the gas-phase dissociative ionization e⁻ + Si(NH2)(OMe)3 → Si(OMe)3⁺ + NH2 + 2 e⁻ was studied in r2SCAN-D4//ωB97X-D3(BJ) (remark: not checked against measurements), where its thermochemical threshold energy at 0 K equals 10.83 eV.
the reaction SiC* → C* + Si* on Si-terminated PtSi(011) (axes b < a < c) was studied in rev-vdW-DF2 (remark: not checked against measurements), where its reaction energy (each species adsorbed separately) equals 0.85 eV.
Within HSE06 hybrid DFT, near-interfacial V_O defect with one F atom added, a-Al2O3 on a-InGaZnO4 (at a depth of 2.0 Å in amorphous Al2O3 from interface 2) (remark: one site in one model; a lower structure may be missing; not checked against measurements) is found to have a binding energy (positive if bound) relative to a free F atom (Fermi level at the VBM of amorphous InGaZnO4) of 2.59 eV, a binding energy (positive if bound) relative to a free F atom (Fermi level at mid-gap of amorphous InGaZnO4) of 3.91 eV and a binding energy (positive if bound) relative to a free F atom (Fermi level at the CBM of amorphous InGaZnO4) of 5.22 eV.
Within HSE06 on r2SCAN+rVV10 geometries, a freestanding Hf0.5Zr0.5O2 membrane with (100) faces and 6 cation layers, derived from the polar oIII polymorph (Pca2_1) (P ∥ c, alt. Hf/Zr planes, O swapped for 2 F on both sides, 2× per side per 26 Å²) (remark: not checked against measurements; the k-mesh can miss a band edge) is found to have an ionisation energy (polarization's positive face) of 10.33 eV, an ionisation energy (polarization's negative face) of 10.47 eV, an electron affinity (polarization's positive face) of 4.64 eV, an electron affinity (polarization's negative face) of 4.78 eV and a theoretical band gap (counting any surface states) of 5.7 eV.
Within PBE0-D3(BJ)/SMD//B3LYP-D4, the aqueous cleavage of the Si-N bond of Si(NH2)3-N(SiH3)2 (a cluster model of silicon nitride) by water (helped by ethylenediamine) (3 further explicit waters, etchant at 1 mol/L, associative path) (remark: this method missed its lab check) is found to have a Gibbs energy of the reactant complex relative to the separated reactants (25 °C) of 12.9 kJ/mol, a Gibbs energy of the first transition state relative to the separated reactants (Si-O forms and H transfer, 25 °C) of 58.3 kJ/mol, a Gibbs energy of the first intermediate relative to the separated reactants (adduct, 25 °C) of 50.8 kJ/mol, a Gibbs energy of the second transition state relative to the separated reactants (H transfer, 25 °C) of 60.8 kJ/mol, a Gibbs energy of the second intermediate relative to the separated reactants (adduct, 25 °C) of 3.4 kJ/mol and a Gibbs energy of the third transition state relative to the separated reactants (Si-N breaks, 25 °C) of 69.4 kJ/mol.
Within transition-state theory on HSE06-D3(BJ)//r2SCAN+rVV10, the reaction Si-H* + Hf(NMe2)4 → Si-Hf(NMe2)3* + HNMe2 (Hf(NMe2)4 = tetrakis(dimethylamido)hafnium) on Si0.5Ge0.5(100)-(2×1), with one H on each dimer atom (1.22 nm² cell, gas at 10 Pa) (remark: r2SCAN+rVV10 missed its lab check on sticking probabilities; a lower path may exist; one random arrangement of the alloy; with estimated vibrations) is found to have a log10 of the rate constant of the reaction from the adsorbed state in s⁻¹ (250 °C) of 7.3.
Within PBE0-D3(BJ)//ωB97X-D3(BJ), the gas-phase dissociation ZrEtCl3 → ZrEtCl2 + Cl (remark: not checked against measurements) is found to have a bond dissociation energy at 0 K of 5.02 eV.
The reaction ZnEt2 → ZnC2H5* + C2H5* (ZnEt2 = diethylzinc) on clean Mo(110) (cell footprint 1.12 nm²) was studied in r2SCAN+rVV10 (remark: this method missed its lab check on barriers; from a constrained structure, not a true saddle), where its activation barrier (from the adsorbed state) equals 2.26 eV and its transition-state energy (relative to the separated reactants) equals 0.22 eV.
the surface reaction cyclo[CH(SiH2)CHCHCHCH]* → (C5H5)* + SiH2* over the Co/Si-terminated (100) plane of CoSi was studied in rev-vdW-DF2, where its Si-C distance in the transition state (breaking bond) equals 2.56 Å, its magnitude of the transition state's imaginary frequency (rigid slab) equals 173 cm-1, its net Bader charge on the adsorbate in the transition state equals -0.37 e and its zero-point correction to the forward barrier equals -0.06 eV.
The reaction C4H9S* + H2 → BuSH + H* at a full inhibitor layer of butanethiol (bound by BuSH → C4H9S* + ½ H2; 5.6 per nm²) on clean TiN (100) facet (10 Pa gas pressure, 1.78 nm² cell) was studied in transition-state theory on rev-vdW-DF2//r2SCAN+rVV10 (remark: r2SCAN+rVV10 missed its lab check on layers' densities and losses; a higher saddle may lie on the way; an unconfirmed saddle; with estimated vibrations), where its log10 of the reverse rate constant in s⁻¹ (250 °C) equals 12.9 and its log10 of the reaction probability per collision (250 °C) equals -9.1.
Within r2SCAN ΔSCF on r2SCAN+rVV10 geometries, an I atom (in HHfI2O; bonded to Hf, and to Hf of the surface; accepting an H bond from O) of the adsorbed product of the step O-HfI3* + H2O → O-HfI2(OH)* + HI (earlier: HfI4 binds at O-H and loses I as HI) on hydroxylated (-111) surface of monoclinic HfO2 with 2.3 terminal and 2.3 bridging OH groups per nm² (surface coverage 0.76 nm⁻²) (remark: its lab check passed, but had no case like this; the product may have lower forms) is found to have a core-level I 3d5/2 binding energy (from the vacuum level of the adsorbate-free surface, calibrated to one measured line) of 624.26 eV.
Within r2SCAN meta-GGA, an O atom (bonded to 3 In at 2.03 to 2.13 Å) in amorphous oxide of In and Ga in the atomic ratio 3:1 (melt-quench model no. 3, without defects) (remark: such values missed their lab check; a learned potential made the glass) is found to have a quadrupole coupling C_Q of ¹⁷O of 4.58 MHz and a field-gradient asymmetry η of 0.35.